(01-15)-oriented Y3N2 surface (No. 166)
functional: r²SCAN+D4
E_surf: 1.15 J/m²